Simulation summary

Q: What does r2SCAN give for V6GaAl5 intermetallic [Immm]?
A: The Fermi-level density of states is 0.36 per eV per atom.

Q: What does r2SCAN give for HfGa2Al6 intermetallic [C2/m]?
A: The Fermi-level density of states is 0.35 per eV per atom.

Q: What does r2SCAN give for CaLaNiAu intermetallic [Amm2]?
A: The Fermi-level density of states is 0.75 per eV per atom.

Q: What does r2SCAN give for Y3Pt2Al9 [Immm]?
A: The Fermi-level density of states is 0.33 per eV per atom.

Q: What does r²SCAN+U give for Ba2FeInO6 (barium iron indium oxide) [Fm-3m]?
A: The Fermi-level density of states is 0.23 per eV per atom.

Q: What does r2SCAN give for Hf3Ti2Rh3 intermetallic [Immm]?
A: The Fermi-level density of states is 0.54 per eV per atom.

Q: What does r²SCAN+rVV10 give for IrLa4NSe2 [P2/m]?
A: The Fermi-level density of states is 0.53 per eV per atom.

Q: What does r2SCAN give for CaRuIrGa2 intermetallic [P4/nmm]?
A: The Fermi-level density of states is 0.45 per eV per atom.

Task: estimate the r²SCAN+rVV10 result for Li(O2)4 [P2/m].
Answer: Fermi-level density of states 0.14 per eV per atom

Q: What does r2SCAN give for BaZn2In2 intermetallic [I4/mmm]?
A: The Fermi-level density of states is 0.43 per eV per atom.

Q: What does r2SCAN give for Sr2Rh3CuAs4 [P-4m2]?
A: The Fermi-level density of states is 0.54 per eV per atom.

Task: estimate the r2SCAN result for Nb2Rh3Zn intermetallic [P4/mmm].
Answer: Fermi-level density of states 0.74 per eV per atom

Q: What does r2SCAN give for Y3MnCo3 intermetallic [C2/m]?
A: The Fermi-level density of states is 0.30 per eV per atom.

Q: What does r2SCAN give for SrCaCd2Pb2 intermetallic [P3m1]?
A: The Fermi-level density of states is 0.092 per eV per atom.

Task: estimate the r²SCAN+rVV10 result for Cs3Ag2CdBr9 (cesium silver cadmium bromide) [P-3m1].
Answer: Fermi-level density of states 0.22 per eV per atom

Task: estimate the r2SCAN result for CoZn intermetallic [P4/nmm].
Answer: Fermi-level density of states 0.60 per eV per atom